Calculated properties

MACE-MPA-0 (machine-learned potential) gives Mg3CrN4 in C2/m (remark: without LO-TO splitting) an ω_max(Γ) of 772 cm^-1.
LDA (VWN) predicts that zinc-blende cadmium sulfide in F4̄3m (+0.75% shear deformation between [110] and [001]) has an average electron effective mass of 0.09 m0. Experimentally, unstrained CdS (P63mc) has an electron mass of 0.2 m_e (at Γ).
MACE-MPA-0 (machine-learned potential) predicts that Na₆HgSn₂ in C2/m (remark: doubtful: it relaxed to a cell whose proportions differ from the given one's by over 8%) has a volume of 29.8 Å³ per atom.
r²SCAN predicts that Sr₂ScTaO₆ in P4/mmm (constrained to the Ba₂ScTaO₆ lattice) has an avg. NN distance r_NN of 2.166 Å and an average nearest-neighbor distance at the 12-coordinate Sr site of 2.930 Å.
PET-MAD-S 1.6 (machine-learned potential) gives ordered Zn₀.₄Cd₀.₆Se₀.₂Te₀.₈ in Cm a G_Hill of 17.14 GPa, a Young's modulus E in the Hill approximation of 45.37 GPa, a VRH Poisson's ratio of 0.324, a v_L (polycrystal) of 3.412 km/s, a polycrystalline transverse sound velocity of 1.742 km/s and a Θ_D (elastic) of 184.8 K.
r²SCAN gives Cs₂Li₂RhO₄ in Immm ((001)-plane biaxial strain: +1%) a volume of 16.4 Å³ per atom.
HSE gives Ti₂Al in Cmcm an enthalpy of formation of -0.33 eV atom⁻¹.
BEEF-vdW predicts that Sr₃Ga₂Cu₂O₅Se₂ in I4/mmm (uniaxial strain ∥ [100]: +1%, transverse dimensions constant) has a strain energy per atom of 0.517 meV per atom and a uniaxial stress (+ tensile, − compressive) of 1.232 GPa.
GGA-PBEsol gives IrNi2Sn in P4/mmm a volume of 13.5 Å³ per atom.
PBEsol+DMFT gives NbCo₂Pt in Fm3̄m a theoretical bandgap of 0.00 eV.
GGA-PBEsol predicts that Ni₃Se in Cmcm (constrained to the Pd₃Se lattice) has an avg. NN distance r_NN of 2.347 Å and an average nearest-neighbor distance at the 2-coordinate Ni site of 2.438 Å.
SevenNet-l3i5 (machine-learned potential) predicts that CsCl-type iron monoaluminide (+1.6% biaxial strain in (111), no Poisson relaxation) has a strain energy per atom of 8.729 meV per atom and an avg. in-plane stress (+ = tension) of 7.095 GPa.
r²SCAN predicts that LiNa₂F₆ in P321 has a volume of 11.1 Å³ per atom.
rev-vdW-DF2 gives Cu2Bi2O2SSe in P4mm an average electron effective mass of 0.21 m0.
TASK gives CuTaVO₆ in P1̄ (P1̄-ordered, unlike-pair fraction 67%) (remark: not the ground state) a maximum atom-resolved spin moment of 0.673 Bohr magnetons.
r²SCAN predicts that Hf2Zr2CN3 in P3m1 (at 1.5 GPa) has a volume of 12.0 Å³ per atom.